Simulation summary

Calculations on I substituting for S (site 3 of 4) in ZrTiSe2S2 in P3m1 (1 in 12) with PBE+D3(BJ) yield a cell length a of 3.563 angstrom, a length of lattice vector c of 23.62 angstrom, an average distance from the dopant site to its 3 nearest neighbors of 2.953 angstrom and a change in cell volume per atom of 2.485 %. Calculations on Sn on the Sb site (Sn_Sb) in rhombohedral SbBr3 in R-3, no. 148 (1 in 8) with r²SCAN+D3(BJ) yield a cell length a of 7.101 angstrom, a length of lattice vector c of 19.10 angstrom, an average distance from the dopant site to its 6 nearest neighbors of 2.811 angstrom and a change in cell volume per atom of -2.292 %. Calculations on O on the N site (O_N) (next to 3 In and 3 Sc) in trigonal InScYN3 in P-3m1, no. 164 (1 in 18) with GGA-PBEsol yield a cell length a of 3.313 angstrom, a length of lattice vector c of 15.97 angstrom, an average distance from the dopant site to its 6 nearest neighbors of 2.368 angstrom and a change in cell volume per atom of -0.114 %. With GGA-PBEsol, we obtain for trigonal Al3InN4 in P3m1, no. 156 a cell length a of 3.207 angstrom, a length of lattice vector c of 10.46 angstrom, a ρ_calc of 4.487 g/cm3, an avg. NN distance rNN of 1.914 angstrom and a separation of the closest pair of atoms of 1.873 angstrom.